Calculations on the gas-phase reaction GaH2Et → GaH2 + Et with PBE0-D3(BJ) yield a Ga-C bond distance to the departing ligand in the reactant complex of 1.962 Å, a total bond order to the leaving ligand (Wiberg-Mayer analysis) of 0.90, an inverse compliance constant of the breaking bond of 228 N/m, a total Bader charge of the departing ligand in the reactant complex of -0.40 e and a D_e to unrelaxed fragments of 336 kJ/mol.
With PBE0-D3(BJ), we obtain for the gas-phase reaction GaMe2(OEt) → GaMe(OEt) + Me a Ga-C bond distance to the departing ligand in the reactant complex of 1.953 Å, a total bond order to the leaving ligand (Wiberg-Mayer analysis) of 0.87, an inverse compliance constant of the breaking bond of 233 N/m, a total Bader charge of the departing ligand in the reactant complex of -0.40 e and a D_e to unrelaxed fragments of 354 kJ/mol.
Calculations on the gas-phase reaction GaMe2(OMe) → GaMe(OMe) + Me with PBE0-D3(BJ) yield a Ga-C bond distance to the departing ligand in the reactant complex of 1.953 Å, a total bond order to the leaving ligand (Wiberg-Mayer analysis) of 0.87, an inverse compliance constant of the breaking bond of 234 N/m, a total Bader charge of the departing ligand in the reactant complex of -0.40 e and a D_e to unrelaxed fragments of 354 kJ/mol.